Q: What does DFT-r2SCAN give for MgEuH4 (Cmc2_1)?
A: The minimum Mg–H interatomic distance is 1.87 Å and the minimum Eu–H interatomic distance is 2.36 Å.

Task: estimate the r2SCAN+rVV10 result for La2TeI2 (R-3m).
Answer: minimum La–Te interatomic distance 3.16 Å and minimum La–I interatomic distance 3.30 Å

Task: estimate the DFT-r2SCAN result for Sc5As4S (Immm).
Answer: minimum Sc–As interatomic distance 2.69 Å and minimum Sc–S interatomic distance 2.71 Å

Task: estimate the r2SCAN+U result for PbFe3PO14SH6 (R3m).
Answer: minimum H–O interatomic distance 0.98 Å, minimum S–O interatomic distance 1.47 Å, minimum P–O interatomic distance 1.52 Å, minimum Fe–O interatomic distance 1.96 Å and minimum Pb–O interatomic distance 2.69 Å